Simulation summary

Formula; Symmetry; Method; Exfoliation energy [meV/Å²]
triclinic Bi1 P1 S3 Se1; P1̄, #2; r2SCAN+D4; 12.9
LuTe3; Cmcm; r2SCAN+rVV10; 23.6